Calculated properties

r²SCAN run on monoclinic ordered Sc3PSe1.5S0.5 [C2/m] (remark: metallic, and in good metals electrons carry most of the heat) finished: B/G = 1.50, longitudinal speed of sound = 6.43 km/s, shear sound velocity = 3.82 km/s, average elastic wave velocity v_m = 4.23 km/s, Debye temperature = 469 K, theoretical minimum κ_L = 1.1 W m⁻¹ K⁻¹
r2SCAN+rVV10 shifted to the HSE06 gap run on C14H12N2O4SZn [P-1] finished: n(0) = 1.86, clamped-ion dielectric permittivity ε(∞) = 3.48, index of refraction n for 589 nm light = 1.95, birefringence Δn at long wavelengths = 0.486, optical anisotropy Δn (589 nm) = 0.599, ν_d = 13
r2SCAN+rVV10 run on orthorhombic Rb8Sb2Se [Immm] finished: B_0 = 13 GPa
r²SCAN run on hexagonal Nb4AuC2As [P-6m2] finished: formation energy from the elements = -0.60 eV atom⁻¹
r²SCAN run on orthorhombic CeEuAgSi3 [Fmmm] finished: m(Ce) = 0.95 μ_B
r²SCAN run on K2NiF4-type Rb2ZnF4 finished: magnitude of C_Q(Zn) = 9.19 MHz, highest zero-field quadrupole resonance frequency of the Zn nuclei = 2.76 MHz
r²SCAN run on tetragonal BaPd4Si4 [I4/m] finished: intraband plasma frequency = 1.82 eV, root-mean-square Fermi velocity = 3.73 ×10⁵ m/s, figure of merit ρ_0λ = 68.0 ×10⁻¹⁶ Ω m², minimum plasma frequency = 1.53 eV, ω_p,max = 2.30 eV, electrical resistivity times electron mean free path (ρ·λ) for transport along the best axis = 45.8 ×10⁻¹⁶ Ω m²
r²SCAN run on monoclinic CaNiIn [C2/m] finished: cell volume per atom = 21.9 Å³/atom
r²SCAN run on rhombohedral Sc4MgGa3 [R-3m] finished: average Bader volume per Sc atom = 13.0 Å3, average Bader volume per Mg atom = 8.1 Å3, average Bader volume per Ga atom = 31.7 Å3
r²SCAN run on orthorhombic Ag4AuSn [Amm2] finished: ε″ (interband, 0.5 eV) = 91, ε″ (interband, 0.75 eV) = 95, ε″ (interband, 1 eV) = 46, ε″ (interband, 1.25 eV) = 34, ε″ (interband, 1.5 eV) = 21, ε″ (interband, 2 eV) = 11
r²SCAN run on W4MoCr5 [P4/mmm] finished: volume-normalised absorption cross-section of a small spherical particle in water over 400–700 nm = 8.3 μm²/μm³, volume-normalised absorption cross-section of a small spherical particle in water over 700–1350 nm = 3.4 μm²/μm³
r²SCAN run on tetragonal SrAu4Sn6 [I-42m] finished: bandwidth of hyperbolic dispersion = 0.00 eV, absorptive part ε_2 of the interband dielectric function averaged from 800 to 2500 nm = 62
r²SCAN run on orthorhombic Zr2PtGa3 [Fmmm] finished: total magnetic moment per atom = 0.03 Bohr magnetons per atom
r²SCAN run on AmCmV2O8 [I-4m2] finished: calculated energy gap = 0.70 eV
r²SCAN run on NbPt [Pmma] finished: cell volume per atom = 16.3 Å³/atom
r2SCAN+rVV10 shifted to the HSE06 gap run on rhombohedral FrAmBr6 [R-3m] finished: RI at 589 nm (polarization ⊥ c) = 2.04, index of refraction along c at a wavelength of 589 nm = 2.21